First-principles data

| formula | symmetry | method | lowest optical phonon at the zone centre (negative if imaginary) [cm⁻¹] |
|---|---|---|---|
| Ni3Cu4 | C2/m | MEAM (force field) | 116.9 |